Calculated properties

- Pd3NiTi2ZrAs4 (space group Pm, monoclinic): DFT-r2SCAN field gradient Vzz (Zr) -2.33 ×10²¹ V/m², field gradient's asymmetry (Zr) 0.23, quadrupole coupling size (Zr) 9.90 MHz, highest NQR line (Zr) 2.94 MHz, field gradient Vzz (Ni) 3.69 ×10²¹ V/m², field gradient's asymmetry (Ni) 0.12